According to PBEsol ΔSCF on r2SCAN geometries, the Na-vacancy pair (Na_Cd–V_Te) in cadmium telluride (charge +1, atom: Na with 3 Te at 2.95 Å, part of the defect) (remark: such values missed their lab check, which had only other elements) has a Na 1s XPS chemical shift vs. Na on the Cd site (q = -1) of 1.45 eV.

At the PBEsol ΔSCF on r2SCAN geometries level, the Na-Y pair (Na_Sn–Y_Sn) in tetragonal stannous oxide (charge 0, atom: Na with 4 O at 2.30 to 2.35 Å, part of the defect) (remark: such values missed their lab check, which had only other elements) shows a Na 1s XPS chemical shift vs. Na on the Sn site (q = -1) of 0.29 eV.